{"compound": "*CH3CH2CH2C → *CH3CH2CHC + *H over Ni(111)", "method": "rev-vdW-DF2", "remark": "not checked against measurements", "ΔE_rxn (species adsorbed separately) [eV]": 0.06}
{"compound": "O in place of one Si atom 3.0 Å below the Co/Si-terminated CoSi(100) surface", "system": "O relaxes off the site", "method": "r2SCAN+rVV10 on rescaled rev-vdW-DF2 geometries", "remark": "the same calculation in rev-vdW-DF2 missed its lab check on pure metals; the slab may have a lower magnetic state; the clean slab may be magnetic", "reaction energy for substituting O for Si, consuming H2O(g) and releasing H2(g) and Si(s) [eV]": 3.57}
{"compound": "breakdown of Al(CH2CHCH2)(C2H5) already adsorbed on Al/Co-terminated CoAl(110) into Al(CH2CHCH2)* and C2H5*", "method": "RPBE//rev-vdW-DF2", "forward barrier E_a,fwd, referenced to the adsorbed reactant [eV]": 1.22}
{"compound": "amorphous In-Ga-Zn oxide (In:Ga:Zn = 3:1:2)", "system": "96 O atoms, defect-free, quenched sample 1", "method": "DFT-r2SCAN", "remark": "not checked against measurements; a learned potential made the glass", "initial-state O 1s BE shift vs. the overall O mean, averaged over the 3 atoms with 2 Ga and 1 Zn nearest neighbors [eV]": 0.15, "initial-state O 1s BE shift vs. the overall O mean, averaged over the 10 atoms with 2 In and 1 Ga nearest neighbors [eV]": -0.17, "avg. O 1s ΔBE vs. overall mean (initial state, 6 sites bonded to 2 In + 1 Ga + 1 Zn) [eV]": 0.16, "initial-state O 1s BE shift vs. the overall O mean, averaged over the 6 atoms with 2 In and 1 Zn nearest neighbors [eV]": -0.45, "initial-state O 1s BE shift vs. the overall O mean, averaged over the 8 atoms with 2 In and 2 Zn nearest neighbors [eV]": 0.09, "average initial-state chemical shift in O 1s binding energy for the 5 sites that are 3-fold coordinated by indium, referenced to the mean over all oxygen sites [eV]": -0.19}
{"compound": "isolated neutral Si–Ca diatomic system", "system": "lowest state identified, negative values mean the calcium end is negative", "method": "scalar-relativistic r2SCAN", "μ at 0.15 Å separation [D]": -1.56, "μ at 0.2 Å separation [D]": -1.39, "μ at 0.25 Å separation [D]": -1.22, "μ at 0.3 Å separation [D]": -1.42, "μ at 0.35 Å separation [D]": 1.74, "μ at 0.4 Å separation [D]": 1.43}
{"compound": "Si(100)-(2×1), with one H on each dimer atom", "system": "reaction Ru(cymene)(chd) → Ru(cymene)* + chd (Ru(cymene)(chd) = (1,3-cyclohexadiene)(p-cymene)ruthenium), 1.18 nm² cell, gas at 10 Pa", "method": "transition-state theory on r2SCAN+rVV10", "remark": "this method missed its lab check on sticking probabilities; a lower path may exist; crowded by its periodic images; the adsorbed product is no minimum", "log10 of the net rate per site in s⁻¹ at 150 °C, for this reaction in the absence of competing ones": -10.7, "log10 of the net rate per site in s⁻¹ at 250 °C, for this reaction in the absence of competing ones": -9.0, "log10 of the net rate per site in s⁻¹ at 350 °C, for this reaction in the absence of competing ones": -7.7, "log10 of the net rate per site in s⁻¹ at 450 °C, for this reaction in the absence of competing ones": -6.8}
{"compound": "cross-layer V_Se–W_Se complex in freestanding single-layer 2H-WSe2", "method": "rev-vdW-DF2", "remark": "not checked against measurements", "formation energy when neutral (from bcc W and solid Se) [eV]": 8.00, "E^f(q = 0) at the W-rich limit [eV]": 6.51, "E^f(q = 0) at the Se-rich limit [eV]": 9.48}
{"compound": "amorphous SiOC (9 at.% C, no H, modeled as Si42C10O64)", "system": "one CO2 molecule, guest stationary in the most stable position of one cell, its centre 2.9 Å from the nearest atom of the empty glass, nearest guest–host pair C–O at 2.90 Å", "method": "r2SCAN+rVV10", "remark": "the glass is a bond-switching model; for the intact gas, which may also react with the glass", "highest harmonic frequency of the guest (host atoms fixed) [cm^-1]": 2410, "2nd highest harmonic vibrational wavenumber of the guest in the rigid glass [cm^-1]": 1350, "rigid-host harmonic frequency ω of guest mode 3 (in descending order of frequency) [cm^-1]": 640, "4th largest harmonic wavenumber of the guest species with the host immobilized [cm^-1]": 640, "5th largest harmonic wavenumber of the guest species with the host immobilized [cm^-1]": 100, "6th largest harmonic wavenumber of the guest species with the host immobilized [cm^-1]": 80}